Sn2WMoS8 (space group P3m1, trigonal) | MACE-MPA-0+D3(BJ) (machine-learned potential) | bulk modulus B0: 57 GPa
CaLaCo4Ge4 (space group P4/mmm, tetragonal) | PET-OMat-S (machine-learned potential) | isotropic shear modulus μ (Hill approximation): 55.93 GPa | Young's modulus (Voigt–Reuss–Hill average): 141.1 GPa | elastic modulus C11: 176.4 GPa | elastic modulus C12: 56.55 GPa | elastic modulus C13: 73.59 GPa | elastic modulus C33: 129.5 GPa
Zr2Sn2S7Se (space group P3m1, trigonal) | rVV10 | cell volume per atom: 23.8 Å^3/atom
AgGaP2Se6 (space group P-31c, trigonal), under biaxial strain of +1% in the (0001) plane | HSE06+D3 | calculated minimum vertical band gap: 1.521 eV; vs experiment: unstrained AgGaP2Se6 (α, orthorhombic, Pbca): band gap = 2.6 eV